Pb2In2Si2O9 in Pna21 by r2SCAN meta-GGA → nearest neighbours (Si–O) 1.62 Å, nearest neighbours (In–O) 2.07 Å, nearest neighbours (Pb–O) 2.24 Å
Rb5SiAs3 in Pnma by r2SCAN+rVV10 → nearest neighbours (Si–As) 2.29 Å, nearest neighbours (Rb–As) 3.45 Å, nearest neighbours (Rb–Rb) 3.50 Å